Crystal  Symmetry  Method  Calculated bandgap [eV]
BaSr4Si2Se4  P2_1/m  HSE06  1.6
CsKCa6Si2As2  R3m  r2SCAN  1.0
GdCuHg10Se4S8  P1  r2SCANh  0.3
Be31ZnC16  I-43m  HSE06  1.9